First-principles data

At the LAK on r2SCAN geometries level, an O atom (bonded to 4 In; 3.92 Å from the defect) at an O vacancy (charge 0; the missing O was bonded to 2 In and 1 Ga; nearest metals Ga at 1.2 Å, In at 1.8 Å, In at 2.6 Å, Ga at 3.3 Å and Zn at 3.6 Å) in InGaZnO₄ (amorphous, low density, 5.53 g/cm³) (remark: such values missed their lab check; a learned potential made the glass) shows a quadrupole coupling C_Q of ¹⁷O of -1.75 MHz.